Calculated properties

r2SCAN+rVV10 with HSE06 band edges run on P4/mmm BaNb4O6(001) on F-43m CdTe(100) (remark: this method failed a lab check: a barrier's change between two metals on one substrate) finished: electron barrier = -0.118 eV, hole barrier = 1.41 eV
r2SCAN+rVV10 with HSE06 band edges run on La (111) in contact with Sr-terminated SrHfO3 (010) finished: electron barrier = 1.12 eV
r2SCAN+rVV10 with HSE06 band edges run on Pd (100) [Fm-3m]/GeSe (100) [Pnma] (remark: this method failed a lab check: a barrier's change between two metals on one substrate) finished: electron barrier = 0.589 eV, hole barrier = 0.742 eV
r2SCAN+rVV10 with HSE06 band edges run on Cmcm FeAl6(001) on P3121 GeO2(10-11) (remark: this method failed a lab check: a barrier's change between two metals on one substrate) finished: electron barrier = 0.128 eV, hole barrier = 5.30 eV
r2SCAN with HSE06 band edges run on Yb/AlSb (110) (remark: this method failed a lab check: a barrier's change between two contacts on one III–V crystal; this method failed a lab check: a barrier's change between two nitrides or other such compounds on Si or Ge) finished: electron barrier = 0.487 eV, hole barrier = 1.08 eV
r2SCAN+rVV10 with HSE06 band edges run on monolayer WSi2N4 on Bi(01-12) (remark: this method failed a lab check: a barrier's change between two contacts, against spectra) finished: electron barrier = 1.03 eV, hole barrier = 1.67 eV
r2SCAN+rVV10 with HSE06 band edges run on Mo3Te4 (11-20) [R-3]/Sb2Se3 (100) [Pnma] (remark: this method failed a lab check: a barrier's change between two metals on one substrate) finished: electron barrier = 0.539 eV, hole barrier = 0.802 eV
r2SCAN+rVV10 with HSE06 band edges run on I4/mcm Ta2B(001) on P63/mmc InGaO3(11-20) (remark: this method failed a lab check: a barrier's change between two metals on one substrate) finished: electron barrier = -0.140 eV, hole barrier = 3.44 eV
r2SCAN+rVV10 with HSE06 band edges run on V2AlC (0001) [P63/mmc]/CdS (111)A [F-43m] (remark: this method failed a lab check: a barrier's change between two metals on one substrate) finished: electron barrier = 0.285 eV, hole barrier = 1.82 eV
r2SCAN+rVV10 with HSE06 band edges run on AuIn2 (111)–monolayer HfSe2 interface (remark: this method failed a lab check: a barrier's change between two contacts, against spectra) finished: electron barrier = 0.218 eV, hole barrier = 0.918 eV
r2SCAN+rVV10 with HSE06 band edges run on VSe2–monolayer SnS2 interface (remark: this method failed a lab check: a barrier's change between two contacts, against spectra) finished: electron barrier = 0.345 eV, hole barrier = 2.12 eV
r2SCAN+rVV10 with HSE06 band edges run on TiC (100) [Fm-3m]/Ba2TiO4 (001) [P21/c] (remark: this method failed a lab check: a barrier's change between two metals on one substrate) finished: electron barrier = 3.18 eV, hole barrier = 2.59 eV
r2SCAN+rVV10 with HSE06 band edges run on Au (111) [Fm-3m]/ScNbO4 (010) [P2/c] (remark: this method failed a lab check: a barrier's change between two metals on one substrate) finished: electron barrier = 1.75 eV, hole barrier = 3.38 eV
r2SCAN+rVV10 with HSE06 band edges run on I4/mmm TiAl3(001) on F-43m GaSb(100) (remark: this method failed a lab check: a barrier's change between two metals on one substrate) finished: electron barrier = 0.686 eV, hole barrier = -0.0714 eV
r2SCAN+rVV10 with HSE06 band edges run on Cd (0001)–monolayer arsenene interface (remark: this method failed a lab check: a barrier's change between two contacts, against spectra) finished: electron barrier = 0.488 eV, hole barrier = 1.62 eV
r2SCAN+rVV10 with HSE06 band edges run on ZrTe2 (0001) [P-3m1]/Cs2SnCl6 (110) [Fm-3m] (remark: this method failed a lab check: a barrier's change between two metals on one substrate) finished: electron barrier = 0.726 eV, hole barrier = 3.19 eV